First-principles data

compound	symmetry	case	functional	remark	result
polar orthorhombic (Pca21) ZrO2 with Ge on 12.5% of the cation sites, with the dopants filling adjacent cation planes in turn, normal to the polar phase's a axis	-	stress-free, Zr28Ge4O64 cell, single domain, axis 1 the long one and 3 along the polarization as counted from fluorite	DFT-LDA	not checked against measurements	piezoelectric constant d33 -3.6 pm/V; piezoelectric constant d31 -0.1 pm/V; piezoelectric constant d32 -3.6 pm/V; piezoelectric constant d15 -1.8 pm/V; piezoelectric constant d24 10.2 pm/V; piezoelectric constant d33,f of a clamped film (along c) -4.90 pm/V
uncovered (110) face of molybdenum	-	surface Mo atom (bonded to 10 Mo, and to N and Si of the adsorbate; 0.1 Å above the adsorbate-free surface's top heavy atom) beside reacted SiMe2(NMe2)2 (split into C5H15N2Si (on Mo) and CH3 (on Mo)), adsorbate coverage of 0.89 per nm²	r²SCAN ΔSCF on r²SCAN+rVV10 geometries	its lab check passed, but had no case like this; other products may be lower	core-level Mo 3d5/2 binding energy (from the Fermi level, calibrated to one measured line) 227.82 eV; core-level Mo 3d5/2 binding-energy shift (relative to the substrate's own line) -0.07 eV; initial-state part of the Mo 3d5/2 shift (relative to the substrate's own line) 0.02 eV; final-state (screening) part of the Mo 3d5/2 shift (relative to the substrate's own line) -0.09 eV
rupture of the Si–N linkage of Si(NH2)2F–NHSiH3 (a molecular model of silicon nitride) on reaction with the F⁻ ion in water	-	6 added explicit waters, c(etchant) = 1 mol/L, associative path instead of the lowest path located	ωB97M-V/C-PCM//B3LYP-D4	this method missed its lab check; ωB97M-V's Si-N barriers are far below those from measured etch rates	Gibbs energy barrier at 25 °C (largest rise from the reactants or any minimum reached first) 71.0 kJ/mol
α-cristobalite SiO2(101) with a surface Si–CH3 density of 4.9 nm⁻²	-	surface Si atom (bonded to 3 O, and to C of the adsorbate; 2.3 Å below the adsorbate-free surface's top heavy atom) beside reacted CO (turned into C2H3O (with CH3 from the slab, on Si)), adsorbate coverage of 0.61 per nm²	r²SCAN+rVV10	other products may be lower	shortest bond length Si-O 1.60 Å; longest bond length Si-O 1.62 Å; bond length Si-C (to the adsorbate) 1.91 Å
a 4-layer stack of H-MoTe2 in AbA BcB CbC AcA stacking	-	sites lettered from the bottom, anions in capitals	rev-vdW-DF2 with spin-orbit coupling	not checked against measurements	mean electrostatic potential at layer 2's atoms minus layer 1's (from the bottom) -47.4 mV; mean electrostatic potential at layer 3's atoms minus layer 2's (from the bottom) 0.0 mV; mean electrostatic potential at layer 4's atoms minus layer 3's (from the bottom) 47.4 mV
Cu2O(100) with 5.6 bridging OH/nm² (model of native copper oxide)	-	reaction Hf(NMe2)4 → Hf(NMe2)3* + NMe2* (Hf(NMe2)4 = tetrakis(dimethylamido)hafnium) at a full inhibitor layer of ethanol (bound by EtOH + OH* → C2H5O* + H2O; 5.6 per nm²), less one molecule per cell,, 1.43 nm² periodic slab model	optB88-vdW//r²SCAN+rVV10	not checked against measurements; other bonds change too	reaction energy (from the separated reactants to the adsorbed products) 0.42 eV
La3GaBr3	Pm-3m	r2SCAN structure	r²SCAN+SOC	without dispersion, so weakly bound layers or chains may lie too far apart	mean Fermi velocity 5.51 ×10⁵ m/s
ScCl3* → ScCl2* + Cl* on Sc-precovered Al/Sc-terminated Al3Sc(111) (10.3 Sc/nm²)	-	periodic surface cell of 1.16 square nanometres	harmonic transition-state theory on optB88-vdW//rev-vdW-DF2	the same calculation in rev-vdW-DF2 missed its lab check on clean surfaces' barriers; it may split as it lands; may be too fast, as any rise to the separated fragments isn't counted	log10 of the forward rate constant in s⁻¹ (200 °C) 8.5; log10 of the forward rate constant in s⁻¹ (300 °C) 9.2; log10 of the forward rate constant in s⁻¹ (400 °C) 9.7
tetragonal lead titanate	#99	Cl on the O site, Wyckoff 1b site, 1-fold coordinated by Ti, mean neighbour distance 1.76 Å	r²SCAN with HSE06 band edges + a polaron self-interaction correction	such peaks were too low in GaN; this method missed its lab check on levels	emission peak if radiative (hole capture at charge 0) 1.89 eV
gas-phase dissociative electron attachment e⁻ + LaHEt2 → LaHEt + C2H5⁻	-	-	B2GP-PLYP-D3(BJ)//ωB97X-D3(BJ)	not checked against measurements	thermochemical threshold energy at 0 K 3.00 eV
β-tungsten monoboride	-	grain-boundary-free, perfectly rough surfaces (p = 0), orientationally averaged	r²SCAN+SOC + a Boltzmann size-effect model	not checked against measurements; its bulk resistivity comes from a calculation that missed its lab check	square-wire resistivity at 295 K (5 nm wide) 30.5 μΩ cm; square-wire resistivity at 295 K (10 nm wide) 22.5 μΩ cm; square-wire resistivity at 295 K (20 nm wide) 18.5 μΩ cm; square-wire resistivity at 295 K (50 nm wide) 16.3 μΩ cm
a-Si3N4 with 4.3 NH2/nm² and 4.3 NH/nm²	-	reaction [C7H5O2]* + HfCl4 → Cl* + [C7H5O2]HfCl3 at a full inhibitor layer of benzoic acid (bound by PhCOOH + NH2* → C7H5O2* + NH3; 4.3 per nm²), less one molecule per cell,, 1.16 nm² periodic slab model	optB88-vdW//r²SCAN+rVV10	not checked against measurements; its edge-sharing tetrahedra may be unusually reactive; one patch of a glass that a learned potential made; the slab has a lower form	transition-state energy (relative to the separated reactants) 1.21 eV; activation barrier (from the adsorbed state) 1.97 eV; reaction energy (from the separated reactants to the adsorbed products) -0.02 eV; reaction energy (from the separated reactants to the separated products) 0.48 eV
tantalum	#229	Se at a substitutional site	LAK + defect scattering theory	-	residual resistivity in the dilute limit 7.45 μΩ cm per at.%
SiH2Cl2 on clean GaN(10-10)	-	molecularly adsorbed at 1.01 per nm²	ωB97M-V//r²SCAN+rVV10	not checked against measurements; at best metastable, as a reacted form is lower in r2SCAN+rVV10	adsorption energy (negative if bound) -0.80 eV
substitutional fluorine impurity (F_O) in amorphous In-Ga-Zn-O of composition In:Ga:Zn = 2:1:1	-	O site originally coordinated by two Ga (1.86, 1.88 Å), Zn (2.10 Å) and In (2.14 Å), EF at the CBM, referenced to ½F2 and ½O2	HISS	a learned potential made the glass; not checked against measurements; one site in one model; includes a lasting rearrangement of the glass	formation energy (charge -1) 2.92 eV
the CsCl-type NiAl(110) / 6.9 N atoms per nm² / CsCl-type NiAl(110) junction	-	listed from the bottom up, close-packed rows parallel	RPBE	the same calculation in r2SCAN missed its lab check; an idealized interface; a lower structure may exist	work of separation (at the weakest cut) 2.10 J/m²
H interstitial in amorphous In-Zn-O (In:Zn = 1:5)	-	150-atom supercell, sample 2	HSE06 (relaxed in HSE06) + transition-state theory with r²SCAN prefactors	a learned potential made the glass; the activation energy is too high, to judge by measurements	log10 of the defect's diffusivity in cm²/s (charge +1, at 100 °C) -18.2; log10 of the defect's diffusivity in cm²/s (charge +1, at 200 °C) -14.6; log10 of the defect's diffusivity in cm²/s (charge +1, at 300 °C) -12.3; log10 of the defect's diffusivity in cm²/s (charge +1, at 400 °C) -10.7
lithium niobate	#161	LiNbO3-type phase, under pure shear stress on (01-12) along [0-111]	DFT (PBEsol)	-	true shear stress (at 1.4% shear strain) 1.04 GPa; true shear stress (at 3.5% shear strain) 2.62 GPa; true shear stress (at 7% shear strain) 5.24 GPa; true shear stress (at 10.5% shear strain) 7.68 GPa; true shear stress (at 14% shear strain) 9.64 GPa; true shear stress (at 15.8% shear strain) 10.2 GPa
the aqueous cleavage of the Si-O bond of Si(OH)3-OSi(OH)3 (a cluster model of SiO2) by HF with acetic acid	-	3 further explicit waters, etchant at 1 mol/L, its parts already together, associative path	B3LYP-D4/C-PCM	this method missed its lab check	Gibbs energy rise at 25 °C (between the two points that set ωB97M-V's barrier) 37.8 kJ/mol
single potassium atom adsorbed on a suspended InSe monolayer	-	-	HSE06 hybrid DFT	depends on the cell's size; not checked against measurements	binding energy of the free neutral atom to the sheet (positive if bound) 1.69 eV
CCCHCCF2 adsorbed on Al-terminated theta-CuAl2(001)	-	-	rev-vdW-DF2	-	shortest bond from adsorbate C to surface Al 1.97 Å; shortest bond from adsorbate C to surface Cu 2.09 Å; longest C-C bond length within the adsorbate 1.50 Å; C-H bond length within the adsorbate 1.10 Å; longest C-F bond length within the adsorbate 1.41 Å
Li7Pb2	P-3m1	r2SCAN structure	r²SCAN + Boltzmann transport with a constant mean free path	this method missed its lab check; so anisotropic that a polycrystal's value can lie far from the mean	apparent carrier density from the size of the mean Hall coefficient at 295 K 0.676 ×10²² cm⁻³; Hall mobility at 295 K per nm of mean free path 3.79 cm²/(V s)
uncovered (111) face of iridium	-	O atom (in O2; bonded to O, and to 2 Ir of the surface) of reacted O3 (split into O2 (on Ir) and O (on Ir)), adsorbate coverage of 0.98 per nm²	r²SCAN+rVV10	other products may be lower	bond length O-O 1.44 Å; shortest bond length O-Ir (to the surface) 2.12 Å; longest bond length O-Ir (to the surface) 2.13 Å; height above the adsorbate-free surface's top heavy atom 1.7 Å
TiBr4 on unpassivated, bare W(110)	-	molecularly adsorbed at 0.88 per nm²	vdW-DF2	partly dissociated, with a bond stretched by over 18%; at best metastable, as a reacted form is lower in r2SCAN+rVV10	shortest bond from adsorbate Ti to surface W 2.68 Å